## FeNi4Pt4 (I4/mmm)
r2SCAN meta-GGA results
remark: doubtful: it includes the strain energy of another functional's geometry
ΔE_mix vs. I4/mmm Fe₅Pt₄ and I4/mmm Ni₅Pt₄: -73.39 meV atom⁻¹